- C8H7BrO2 in P-1: r2SCAN+D3(BJ)-ATM enthalpy of formation -0.30 eV/atom
- La2FeAlO6 in C2/m, (001) plane strained biaxially by +1%: PBEsol (remark: doubtful) electron band mass 2.01 m0
- CaMg2S3 in C2/c: TASK (remark: doubtful) electron band mass 0.45 m0
- ordered Mg0.25Cd0.25Hg0.5Se in Pmm2: MACE-MPA-0 (machine-learned potential) energy relative to the I-42m ordering -0.926 meV per atom
- FePtPd3Ni3 in Pmm2: SevenNet-0 (machine-learned potential) bulk modulus B0 192 GPa
- Ba2Ag4InSn3 in P-4m2: HSE06 (remark: without LO-TO splitting) highest phonon wavenumber at q = 0 (without LO–TO splitting) 148 cm^-1
- LuNbO4 in I41/a, in the LuBiO4 lattice: BEEF-vdW electron band mass 2.10 m0
- ordered Mg0.25Hg0.25Zn0.375Cd0.125S in Pm: optPBE-vdW (remark: doubtful: it includes the strain energy of another functional's geometry) enthalpy of formation -0.85 eV/atom